Computed values

With DFT (PBEsol), we obtain for ScCoAlGa (Cmc21, #36) a ΔHf of -0.6 eV/atom.